DFT results

U2ErO2S3 in I4/mmm was studied in r2SCAN, where its number of electrons in occupied 5d states per Er atom equals 1.5, its erbium 5d band centre (filled states only, Fermi level at zero) equals -4.12 eV, its number of electrons in occupied 6d states per U atom equals 1.5, its uranium 6d band centre (filled states only, Fermi level at zero) equals -5.15 eV, its number of electrons in occupied 5f states per U atom equals 2.9 and its uranium 5f band centre (filled states only, Fermi level at zero) equals -0.92 eV.